Computed values

Task: estimate the r2SCAN+rVV10 result for non-polar orthorhombic Hf0.5Zr0.5O2 (space group Pbcn) co-doped with 12.5 cat.% Sc and 12.5 cat.% Ta (stress-free, one quasi-random Hf12Zr12Sc4Ta4O64 cell).
Answer: effective coordination number of Sc 5.8, average bond distance of Sc to its bonded neighbors 2.106 Å, effective coordination number of Hf 5.8, average bond distance of Hf to its bonded neighbors 2.078 Å, effective coordination number of Zr 5.8 and average bond distance of Zr to its bonded neighbors 2.091 Å

Q: What does r2SCAN+rVV10 give for ZrO2 (polar orthorhombic Pca2₁) doped with Sc on 6.25% of the cation sublattice and charge-balanced by vacancies on 1.56% of O sites ((111) film at 0% biaxial strain, one quasi-random Zr30Sc2O63 cell)?
A: The effective coordination number of Sc is 6.2, the average bond distance of Sc to its bonded neighbors is 2.139 Å, the effective coordination number of Zr is 6.7, the average bond distance of Zr to its bonded neighbors is 2.143 Å, the effective coordination number of O is 3.4 and the average bond distance of O to its bonded neighbors is 2.142 Å.

Q: What does r2SCAN+rVV10 give for Hf0.5Zr0.5O2 (polar orthorhombic Pca2₁) doped with Sc on 12.5% of the cation sublattice and charge-balanced by vacancies on 3.12% of O sites ((001) film at -2% biaxial strain, one quasi-random Hf14Zr14Sc4O62 cell) (remark: the polar phase is strongly distorted)?
A: The effective coordination number of Sc is 6.3, the average bond distance of Sc to its bonded neighbors is 2.121 Å, the effective coordination number of Hf is 6.7, the average bond distance of Hf to its bonded neighbors is 2.111 Å, the effective coordination number of Zr is 6.6 and the average bond distance of Zr to its bonded neighbors is 2.130 Å.

Q: What does r2SCAN+rVV10 give for polar orthorhombic ZrO2 (space group Pca2_1) with 3.12% of the cations replaced by Sc and 3.12% by Ta (stress-free, one quasi-random Zr30ScTaO64 cell)?
A: The effective coordination number of Sc is 6.7, the average bond distance of Sc to its bonded neighbors is 2.163 Å, the effective coordination number of Zr is 6.7, the average bond distance of Zr to its bonded neighbors is 2.145 Å, the effective coordination number of Ta is 6.6 and the average bond distance of Ta to its bonded neighbors is 2.044 Å.

Task: estimate the r2SCAN+rVV10 result for Sc-doped m-Hf0.5Zr0.5O2 (P21/c), 6.25 cat% Sc, with 1.56% compensating O vacancies (clamped to the polar phase's (111) plane at +1% biaxial strain, in its own lowest orientation, one quasi-random Hf15Zr15Sc2O63 cell).
Answer: effective coordination number of Sc 6.1, average bond distance of Sc to its bonded neighbors 2.121 Å, effective coordination number of Hf 6.7, average bond distance of Hf to its bonded neighbors 2.117 Å, effective coordination number of Zr 6.6 and average bond distance of Zr to its bonded neighbors 2.130 Å